We ran DFT (PBE) on hexagonal La$_2$O$_3$ in P$\bar{3}$m1 (+2% [0001] uniaxial strain) and found that its total energy per atom referenced to zero strain is 1.726 meV per atom and its stress along the uniaxial loading direction (positive for tension) is 1.837 GPa.
When Pb$_2$SiGe$_3$ in P3m1 (under biaxial strain of +2% in the (0001) plane) is calculated with DFT (PBE), the a is 4.419 Å, the unit-cell edge length c is 10.68 Å, the volumetric mass density is 6.073 g/cm^3, the average nearest-neighbor distance is 2.645 Å, the d$_{min}$(Pb–first shell) is 2.729 Å and the longest Pb bond length in the first coordination shell is 2.765 Å.
We ran DFT (PBEsol) on β-MnO2 in P42/mnm (+2% uniaxial strain along [001]) and found that its mean lateral strain ε$_{lat}$ is -0.580 %.
When Ti in P6/mmm (+1% uniaxial strain along [11-20], other dimensions held) is calculated with DFT (PBE) (remark: without LO-TO splitting), the maximum zone-center phonon frequency (no LO-TO splitting) is 216 1/cm.